First-principles data

1. Rb9Tl7V8O28 (space group P3m1): r2SCAN ΔHf -2.22 eV atom⁻¹
2. BaI4 (space group P21): r2SCAN ΔHf -1.24 eV atom⁻¹
3. Ba3YSb2O9 (space group P-3m1): r2SCAN ΔHf -2.70 eV atom⁻¹
4. AgBi3O4I2 (space group Amm2): HSE06 ΔHf -0.89 eV atom⁻¹
5. NaMgAlF6 (space group Imma): r2SCAN ΔHf -3.65 eV atom⁻¹
6. YBiTa2O8 (space group P2): r²SCAN+rVV10 ΔHf -3.03 eV atom⁻¹
7. Cu6WSiSe8 (space group F-43m): r2SCAN ΔHf -0.38 eV atom⁻¹
8. TiRhP (space group Pnma): PBEsol ΔHf -1.26 eV atom⁻¹